First-principles data

scheelite-type scandium orthovanadate, +1.5% biaxial strain in the (001) plane
functional: r2SCAN+D3(BJ)
energy relative to the unstrained cell: 5.021 meV/atom
mean in-plane stress, positive in tension: 5.047 GPa

copper(I) tetracyanoborate (space group P-43m), -2.4% biaxial strain in the (001) plane
functional: DFT (r2SCAN)
energy relative to the unstrained cell: 1.361 meV/atom
mean in-plane stress, positive in tension: -0.570 GPa